Calculated properties

Calculations on CeRuB2 (space group Pnma) with DFT (r2SCAN) yield a (ρλ)_max (worst transport axis) of 143 ×10⁻¹⁶ Ω m².

Calculations on YCrSe3 (space group Pnma) with DFT (r2SCAN) yield an elastic tensor component C44 of 37.3 GPa, an elastic tensor component C55 of 39.4 GPa and an elastic tensor component C66 of 55.7 GPa.

Calculations on K2Mg2AsP (space group P4mm) with r²SCAN+rVV10 yield a Mg–P nearest-neighbor distance of 2.64 Å, a Mg–As nearest-neighbor distance of 2.69 Å and a K–As nearest-neighbor distance of 3.42 Å.

Calculations on Rh2PdPt3 (space group P4/mmm) with DFT (r2SCAN) yield a Curie-Weiss temperature θCW of 282 K.

With hybrid DFT (HSE06), we obtain for Cu5Mn2O10 (space group P-1) a calculated direct band gap of 2.80 eV.

With r²SCAN+U, we obtain for NaFe2(HPO4)(PO4) (space group P-1) a H–O nearest-neighbor distance of 1.01 Å, a P–O nearest-neighbor distance of 1.53 Å, a Fe–O nearest-neighbor distance of 1.95 Å and a Na–O nearest-neighbor distance of 2.35 Å.

Calculations on VMnCoAl (space group P4mm) with DFT (r2SCAN) yield a fractional change in magnetic moment per fractional change in volume of 12.9 and a bulk modulus of 163 GPa.

Calculations on Na3Tl3RuO8 (space group C2/m) with DFT (r2SCAN) yield a saturation magnetization of 0.11 T and a spin polarisation at the Fermi level of -100 %.

With DFT (r2SCAN), we obtain for LaMgCu2Ge2 (space group P-3m1) an ε′(633 nm) of 3.8 and an ε2 at 633 nm of 15.

Calculations on KInSbH (space group R3m) with hybrid DFT (HSE06) yield a calculated direct band gap of 1.54 eV, a calculated band gap with SOC of 1.28 eV and a calculated SOC-corrected minimum direct gap of 1.30 eV.

With DFT (r2SCAN), we obtain for Hf5TiZn4 (space group P4/mmm) a ⟨V_Bader⟩(Hf) of 18.2 Å3, a ⟨V_Bader⟩(Ti) of 14.8 Å3 and a ⟨V_Bader⟩(Zn) of 19.1 Å3.

Calculations on K3TeS2 (space group P-62m) with r²SCAN+rVV10 yield a calculated energy band gap of 0.6 eV.